Calculated properties

SrIr2Ga3 (P6/mmm, No. 191) by r²SCAN → magnetic moment 0.0 μB/atom
VMn3 (Fm-3m, No. 225) by r²SCAN → shear modulus 65.4 GPa, Young's modulus 158 GPa
Tl2MnCr2O6 (P21/c, No. 14) by r2SCAN+rVV10 → volume 13 Å³/atom
MnBe2 (P63/mmc, No. 194) by r²SCAN → largest atomic moment 3.06 μB, magnetisation 0.00 T, size of the spin polarisation at Fermi level 0.0 %, lead of parallel spins over the best other order -226 meV per magnetic atom